First-principles data

- monoclinic ZrO2 (P21/c), Ge on Zr's site, charge 0: r2SCAN meta-GGA Bader charge of Zr (one atom 3.8 Å from the defect's centre) 2.67 e